Calculated properties

formula	space group	theory	result
orthorhombic IrMg₄La	Pmma, #51	DFT (r2SCAN)	EFG asymmetry parameter η at the La site 0.42; main component V_zz of the EFG tensor at Ir 22.5 ×10²¹ V/m²; EFG asymmetry parameter η at the Ir site 0.46
rhombohedral IrLiF₆	R3̄, #148	DFT (r2SCAN)	EFG asymmetry parameter η at the Li site 0.34; main component V_zz of the EFG tensor at Ir 45.4 ×10²¹ V/m²; EFG asymmetry parameter η at the Ir site 0.10